Computed values

| crystal | space group | system | theory | remark | calculated electronic band gap [eV] | measured |
|---|---|---|---|---|---|---|
| IrGa<sub>4</sub>Al | I4/mcm | - | HSE | - | 0.00 | - |
| Pt<sub>2</sub>NiAl<sub>3</sub> | P-4m2 | under 16 GPa | PBEsol+DMFT | - | 0.00 | - |
| CsLuCl2Br2 | R3m | - | LAK | - | 4.92 | - |
| Ag<sub>2</sub>CdZn<sub>3</sub>Ga<sub>2</sub>S<sub>8</sub> | P1 | [010] axis strained uniaxially by -1.5% | GGA-PBEsol | - | 1.40 | - |
| Y<sub>3</sub>PtCd<sub>2</sub> | P-3m1 | - | HSEsol | - | 0.00 | - |
| Kr | Im-3m | - | r2SCAN+D3(BJ) | - | 8.04 | Kr (solid, Fm-3m): band gap = 11.7 eV (from Wannier series limit, n=2 and 3 lines, optical exciton series) |
| PbMgSSe | R-3m | ordered R3m structure with 12% unlike-atom pairs | HSE | - | 0.35 | - |
| Fe2AlGe | Fmm2 | - | GGA-PBEsol | - | 0.00 | - |
| MoAg<sub>2</sub>Co | Cmcm | - | r²SCAN | - | 0.00 | - |
| BaSrMgGa2As4 | Cm | - | HSEsol | - | 0.28 | - |
| In<sub>3</sub>S<sub>4</sub> | P-43m | - | GGA-PBEsol | - | 0.00 | - |
| Cu2ZnGeS4 (CZGS) | #111 | on the lattice of Cu2ZnSnS4 | r²SCAN | doubtful: the gap is so narrow that the bands may be crossed or inverted | 0.07 | unstrained Cu2ZnGeS4 (wurtz-stannite, Pmn21): band gap = 2.14 eV (indirect, E parallel to b, extrapolated to 0 K, polarised optical absorption) |